First-principles data

Compound  Symmetry  Case  Theory  Remark  Result  observed
V6PtSi  No. 200  neutral vanadium-on-Si antisite defect, periodic cell with 32 atoms  GGA-PBE  doubtful: the moment doesn't fit the electron count, so bands are partly filled on this k-mesh  net spin moment of the cell 1.777 μB; largest spin moment on one atom 0.061 μB  -
Sn3GeSi2N8  No. 6  neutral N vacancy (VN) (site 4 of 8), 28-atom supercell, elemental reference states  r²SCAN  doubtful: it includes the strain energy of another functional's geometry  defect formation energy 2.14 eV  -
zinc-blende CuCl  -  (110) slab, 7.7 Å thick film  DFT-LDA  doubtful: the cells may differ in a second way, such as a distortion that only some of them made, so their differences needn't come from the stated change  ionization potential 5.58 eV  -
HfZr2TiO8  No. 111  neutral native O interstitial (O_i), periodic cell with 24 atoms  r2SCAN0  -  calculated widest gap near the Fermi level 5.854 eV; calculated gap between filled and empty levels 5.854 eV  -
NiCu4  No. 12  -  PET-OMat-S (machine-learned potential)  -  bulk modulus 156 GPa  -
Hf4CN3  No. 65  neutral N vacancy (VN) (site 2 of 2), 32-atom supercell, elemental reference states  r²SCAN  doubtful: it includes the strain energy of another functional's geometry  defect formation energy 3.76 eV  -
MgHgZn2Te4  No. 115  vanadium substituting for Zn, substituted fraction x = 1/8  HSEsol  -  calculated gap between filled and empty levels 0.635 eV; net spin moment of the cell 3 μB; largest spin moment on one atom 2.525 μB  -
Ir2Se3  No. 60  (010) slab, 6.3 Å thick film  GGA-PBE  doubtful: it includes the strain energy of another functional's geometry  surface energy 1.01 J/m²  -
MgCdZn2S4  No. 6  neutral Mg-on-Zn antisite defect (MgZn) (site 1 of 2), 32-atom supercell, elemental reference states  GGA-PBE  -  defect formation energy -1.22 eV  -
HfSn2SSe5  No. 8  freestanding sheet, 1 monolayer  DFT-LDA  doubtful  electron affinity 5.89 eV  -
Sr2SnBiP2  No. 99  (110) slab, 9.4 Å thick film  GGA-PBE  -  mean distance to the nearest neighbour 2.698 Å; distance between the film's outermost nuclei 6.340 Å; shortest distance between two atoms 2.484 Å  -
Cd10SSe9  P1  As substituting for Se (site 8 of 9), 1 in 18  r2SCAN+D3(BJ)  doubtful: the moment doesn't fit the electron count, so bands are partly filled on this k-mesh  net spin moment of the cell 0.778 μB; largest spin moment on one atom 0.205 μB  -
Ti2NO  R-3m  -  GGA-PBEsol  -  energy of formation -2.32 eV per atom  -
rock-salt TiN  Fm-3m  -  DFT-LDA  -  bulk modulus 325 GPa  bulk modulus = 318 GPa (rock-salt)
Si2As2O  No. 36  -  GGA-PBEsol  -  energy of formation -0.69 eV per atom  -
fcc Rh  -  (001) slab, 9.6 Å thick film  MACE-MPA-0 (machine-learned potential)  -  surface energy 2.38 J/m²  -